Calculated properties

[PET-OMAD-S (machine-learned potential)] HfPtGe2 [Pmn21], (010) surface, 11.7 Å film: surface energy = 1.3 J/m²
[PET-OMAD-S (machine-learned potential)] monoclinic Sc5AlN6 [No. 12], (100) surface, 6.7-Å-thick slab: surface energy = 1.2 J/m²
[DFT (LDA)] Ag, (001) surface, 10.1-Å-thick slab (remark: doubtful: it includes the strain energy of another functional's geometry): surface energy = 1.3 J/m² [observed: Ag (Fm-3m): mean surface energy 1.14 J/m²]
[AM05] cubic Li3Ag [No. 225], (110) surface, 9.1-Å-thick slab: surface energy = 0.7 J/m²
[DFT (r2SCAN)] tetragonal ordered Sc0.75In0.25N [No. 139], (100) surface, 4.5-Å-thick slab: surface energy = 1.2 J/m²
[DFT-PBEsol] B2 CoFe [No. 221], (110) surface, 12.1-Å-thick slab (remark: doubtful: it includes the strain energy of another functional's geometry): surface energy = 3.2 J/m²
[DFT (r2SCAN)] CrSi2 [I4/mmm], (110) surface, 6.5 Å film (remark: doubtful: it includes the strain energy of another functional's geometry): surface energy = 2.2 J/m²
[DFT (LDA)] trigonal Pb3SSeTe [No. 156], (11-20) surface, 6.4-Å-thick slab: surface energy = 0.6 J/m²
[DFT-PBEsol] trigonal Cu2InGaO4 [No. 164], (10-10) surface, 8.2-Å-thick slab: surface energy = 0.7 J/m²
[PET-OMAD-S (machine-learned potential)] orthorhombic Nb2S5 [No. 59], (010) surface, 15.1-Å-thick slab: surface energy = 0.5 J/m²
[DFT-PBE] pyrite-type PtBi2 [No. 205], (001) surface, 10.3-Å-thick slab: surface energy = 0.5 J/m²
[DFT-PBEsol] tetragonal ordered Sc0.8Al0.2N [No. 87], (110) surface, 14.7-Å-thick slab: surface energy = 2.2 J/m²
[SevenNet-l3i5 (machine-learned potential)] rocksalt ScN, (001) surface, 18.1-Å-thick slab: surface energy = 1.1 J/m²
[DFT-PBEsol] rhombohedral SrSnSe2 [No. 166], (11-20) surface, 4.4-Å-thick slab (remark: doubtful: it includes the strain energy of another functional's geometry): surface energy = 0.4 J/m²
[BLYP] trigonal ordered Mg0.5Zn0.5O [No. 156], (11-20) surface, 8.2-Å-thick slab (remark: doubtful: it includes the strain energy of another functional's geometry): surface energy = 1.0 J/m²
[MACE-MPA-0 (machine-learned potential)] monoclinic FeCrSi2 [No. 4], (001) surface, 9.0-Å-thick slab: surface energy = 2.6 J/m²
[DFT-PBE] rhombohedral Zr3CN [No. 148], (0001) surface, 5.3-Å-thick slab (remark: doubtful: it includes the strain energy of another functional's geometry): surface energy = 2.9 J/m²
[PET-OMat-S (machine-learned potential)] trigonal Al2Cu [No. 164], (11-20) surface, 4.3-Å-thick slab: surface energy = 1.2 J/m²
[DFT-PBE] orthorhombic BaSrCuO3 [No. 44], (010) surface, 8.0-Å-thick slab (remark: doubtful: it includes the strain energy of another functional's geometry): surface energy = 0.8 J/m²
[EAM (force field)] Ti3Mo4 [C2/m], (110) surface, 12.7 Å film: surface energy = 2.1 J/m²
[DFT-PBEsol] trigonal CaAlAs [No. 156], (11-20) surface, 7.9-Å-thick slab: surface energy = 0.7 J/m²
[PET-MAD-S 1.6 (machine-learned potential)] orthorhombic TaVO5 [No. 31], (100) surface, 5.6-Å-thick slab: surface energy = 0.6 J/m²
[TPSS] wurtzite InAs [P63mc], (10-10) surface, 15.1 Å film (remark: doubtful: it includes the strain energy of another functional's geometry): surface energy = 0.4 J/m² [observed: InAs (F-43m): surface energy 0.43 J/m² (single crystal, (110) face, indentation)]
[MACE-MPA-0 (machine-learned potential)] Ga2AlN3 [P3m1], (11-20) surface, 7.9 Å film: surface energy = 1.7 J/m²